## protonolysis reaction Al(CH$_{3}$)$_{3}$(g) + H$_{2}$O$_{2}$(g) → Al(CH$_{3}$)$_{2}$(OOH)(g) + CH$_{4}$(g)
transition-state theory with Eckart tunneling on PW6B95-D3(BJ)//ωB97X-D3(BJ) results
remark: the same calculation in ωB97M-V missed its lab check on rates; overstated, as the saddle lies below the reactants
log10 of the rate constant in cm³ molecule⁻¹ s⁻¹ (100 °C, high-pressure limit): -13.4
log10 of the rate constant in cm³ molecule⁻¹ s⁻¹ (200 °C, high-pressure limit): -13.4
log10 of the rate constant in cm³ molecule⁻¹ s⁻¹ (300 °C, high-pressure limit): -13.4
log10 of the rate constant in cm³ molecule⁻¹ s⁻¹ (400 °C, high-pressure limit): -13.4

## O-loss channel forming SBr⁻ in DEA to gaseous SOBr
B2GP-PLYP-D3(BJ)//ωB97X-D3(BJ) results
remark: not checked against measurements
thermochemical threshold energy at 0 K: 2.13 eV

## wurtzite-type Al$_{0.75}$Sc$_{0.25}$N containing 4.17 at.% substitutional phosphorus on an anion basis, zero stress, one Al$_{36}$Sc$_{12}$P$_{2}$N$_{46}$ special quasirandom structure (SQS), single-domain
LDA results
remark: the same calculation in r2SCAN+rVV10 missed its lab check
piezoelectric constant d33: 14.6 pm/V
piezoelectric constant d31: -5.5 pm/V
piezoelectric constant d15: -2.9 pm/V
piezoelectric constant d33,f of a clamped film (along c): 9.07 pm/V

## a-InGaZnO (In:Ga:Zn = 2:2:1), O atom (bonded to 3 Ga; 3.15 Å from the defect) at interstitial H (charge -1; as a hydroxyl; nearest metals Ga at 2.4 Å, Zn at 2.6 Å, Zn at 2.6 Å, In at 2.8 Å and Ga at 2.9 Å)
HSE06 on r2SCAN geometries results
remark: such values missed their lab check; a learned potential made the glass; it may ionize in a larger cell; metals trap two of the electrons, and in HSE06 such forms are almost never as stable as charge +1
quadrupole coupling C_Q of ¹⁷O: 4.84 MHz

## SiCl$_{4}$ adsorbed on GaN(10$\bar{1}$0) with one NH$_{2}$ on each top Ga and one H on each top N, coverage 1.01 per nm², reacted: split into SiNH2Cl3 (with NH2 from the surface, unbound) and Cl (on Ga), 1 Si-Cl bond opened
r2SCAN+rVV10 results
remark: not checked against measurements; other products may be lower
reactive adsorption energy from the gas (negative if exothermic): -1.53 eV

## Si-terminated TiSi(210) (lattice constants b < c < a) with adsorbed C$_{2}$H$_{6}$
r2SCAN+rVV10//rev-vdW-DF2 results
remark: the same calculation in rev-vdW-DF2 missed its lab check
adsorption energy (negative if bound): -0.40 eV
formation energy (against CH4(g) and H2(g)): 0.40 eV

## gas-phase abstraction Ni(dmap)2 + OH → Ni(CH3N(CH3)CH2CH(CH2)O)(dmap) + H2O, dmap: 1-dimethylamino-2-propoxide
r2SCAN-D4//ωB97X-D3(BJ) results
remark: the same calculation in ωB97M-V missed its lab check on activation energies
activation enthalpy at 298 K (from separated reactants, doublet path): -48.0 kJ/mol

## Ti_4 on monolayer h-BN, most stable structure located, not reacted with the substrate
PBEsol results
remark: the same calculation in r2SCAN+rVV10 missed its lab check
binding energy per atom against isolated adatoms (positive if bound): 2.29 eV
energy to detach one atom as an isolated adatom: 2.82 eV
energy per atom relative to the bulk metal: 2.41 eV
binding energy per atom against free atoms (positive if bound): 3.41 eV
energy to split into adsorbed clusters of 2 and 2 atoms: 4.27 eV

## InMe3 adsorbed on hydroxylated monoclinic HfO2(-111), with 2.3 terminal OH, 2.3 bridging OH and 2.3 H2O per nm², molecular adsorption, coverage 0.76 nm⁻²
ωB97M-V//r2SCAN+rVV10 results
remark: not checked against measurements; a bond of the surface opens
adsorption energy (negative if bound): -1.15 eV

## otherwise H-covered Si(110), band of the rock of SbH2 bonded to Si (one mode per cell) at the reacting site after the step SbH3(g) → SbH2* + H* (at two bonded surface atoms (bare Si and bare Si)), 1.3 nm² cell
PBEsol results
remark: the product may have lower forms
harmonic wavenumber: 509 cm-1

## CH3C(CH)N(ads) → CH3C(C)N(ads) + H(ads) on the Co(0001) surface
optB88-vdW//rev-vdW-DF2 results
remark: not checked against measurements
reaction energy (each species adsorbed separately): 0.10 eV

## elementary step CH$_{3}$CCHC(CH)O* + O* → CH$_{3}$CCHC(C)O* + OH* on Mo(321)
rev-vdW-DF2 results
C-H distance in the transition state (breaking bond): 1.53 Å
H-O distance in the transition state (forming bond): 1.27 Å
magnitude of the transition state's imaginary frequency (rigid slab): 1486 cm-1
net Bader charge on the adsorbate in the transition state: -3.03 e
zero-point correction to the forward barrier: -0.10 eV

## interstitial H in amorphous InGaZnO4, 168-atom sample no. 5, Fermi level at the conduction band minimum, against ½H2
r2SCAN results
remark: a learned potential made the glass; not checked against measurements
formation energy at the most stable site (charge +1): -1.16 eV
formation energy at the most stable site (charge -1, counting only the hydride at -1): 0.62 eV

## the product complex of the gas-phase abstraction NbH3Cp2 + OH → NbH2Cp2 + H2O, doublet
ωB97X-D3(BJ) results
entropy at 298 K and 1 bar relative to the separated reactants: -105.0 J/(mol K)
total Hirshfeld charge on the first reactant's atoms: 0.17 e
net spin population on the first reactant's atoms: 0.99

## wurtzite ZnO, N-on-O substitution, C3v-symmetric defect, net charge -1
PBEsol at r2SCAN's lattice results
mean distance from N to 4 Zn neighbours (for the defect's N): 1.906 Å

## Si–Ge bond oxidation by peracetic acid in water (SiH$_{2}$(OH)–Ge(SiH$_{3}$)$_{3}$ cluster model of SiGe), extra explicit H2O: 3, etchant: 1 mol/L, reaction type: multistep oxidation
PBE0-D3(BJ)/SMD//B3LYP-D4 results
remark: this method missed its lab check; in ωB97M-V/SMD it lies below a neighboring minimum, so is no barrier from that side
Gibbs energy of the first transition state relative to the separated reactants (Si-O forms and H transfer, 25 °C): 62.9 kJ/mol

## gas-phase dissociative electron attachment e⁻ + MgH(OMe) → Mg(OMe) + H⁻
PBE0-D3(BJ)//ωB97X-D3(BJ) results
remark: not checked against measurements
thermochemical threshold energy at 0 K: 2.20 eV

## atomic carbon adsorbed on NiSi(111) exposing both Ni and Si atoms
rev-vdW-DF2 results
remark: the surface itself rearranges
shortest bond from adsorbate C to surface Si: 1.85 Å
shortest bond from adsorbate C to surface Ni: 2.14 Å

## CH$_{2}$CHCHO* dissociation to CH$_{2}$CHCO* + H* at the (111) surface of rhodium
harmonic transition-state theory on optB88-vdW//rev-vdW-DF2 results
remark: the same calculation in rev-vdW-DF2 missed its lab check on barriers
log10 of the forward rate constant in s⁻¹ (200 °C): 10.4
log10 of the forward rate constant in s⁻¹ (300 °C): 10.9
log10 of the forward rate constant in s⁻¹ (400 °C): 11.3
log10 of the backward rate constant in s⁻¹ (300 °C, per site at unit coverages): 8.1
log10 of the reaction probability per collision from the gas (300 °C): 0.0

## CH$_{4}$(ads) on clean Cu(111), molecular adsorption, coverage 1.14 nm⁻²
r2SCAN+rVV10 results
deformation energy of the surface: 0.00 eV
deformation energy of the adsorbate: 0.00 eV
interaction energy of the deformed adsorbate and surface: -0.16 eV
nonlocal dispersion term of the adsorption energy: -0.11 eV
zero-point energy change on adsorption: 0.01 eV
highest harmonic wavenumber of the adsorbate: 3132 cm-1

## Ru at an Ni site in a-Ni$_{60}$Nb$_{40}$, average over sites
PBEsol on r2SCAN geometries results
remark: not checked against measurements; a learned potential made the glass; only 2 sites gave a value
substitution energy (against bulk Ru and bulk Ni): 0.27 eV

## a-SiO$_{2}$ with Si-CH$_{3}$ species at an areal density of 4.1 nm⁻², etch step (*O)2Si(CH3)2 + H2O(g) → (*O)2Si(CH3)(OH) + CH4(g) (H2O replacing CH3), 1.45 nm² slab cell, reaction at the Si with starting bonds of 1.64 and 1.65 Å to O and 1.84 and 1.85 Å to C, of which the 1.85 Å one is cleaved
RPBE//r2SCAN+rVV10 results
remark: not checked against measurements; may include the release of crowding strain; one patch of a glass that a learned potential made; one site of one small amorphous model
reaction energy (from the separated reactants to the separated products): -1.20 eV
reaction energy (from the separated reactants to the adsorbed products, before desorption): -1.01 eV

## cation-codoped polar orthorhombic Hf$_{0.5}$Zr$_{0.5}$O$_{2}$ containing Y (6.25% of cation sites) and Ta (6.25% of cation sites), cell and ions relaxed to zero stress, single Hf$_{14}$Zr$_{14}$Y$_{2}$Ta$_{2}$O$_{64}$ SQS cell
r2SCAN+rVV10 results
volume per cation site: 33.66 Å³
mean polar displacement of the anions from their fluorite sites: 0.286 Å

## a Se vacancy with added 2 F near the interface of amorphous HfO2 on monolayer WSe2, 1.6 Å into the monolayer WSe2 from interface 1
HSE06+D3(BJ) results
remark: one site in one model; this method missed its lab check
isotropic W-183 hyperfine coupling of the atom with the most spin (charge state -1): 14.1 MHz